DFT results

Crystal, Space group, Theory, Remark, Energy of mixing from Sr4ZnAu and Ba4ZnAu in the P4/mmm structure [meV/atom]
AuZnSr3Ba, #25, r2SCAN, doubtful: the cell and its end members may not have kept one structure, 1.492